Simulation summary

Task: estimate the r2SCAN result for W at the Σ9 (221)[1-10] symmetric tilt boundary in face-centred cubic Rh (solute coverage 1.15 atoms/nm²) (remark: this method missed its lab check).
Answer: E_seg at the most stable site (reference: most stable site in bulk Rh, negative = bound) -0.17 eV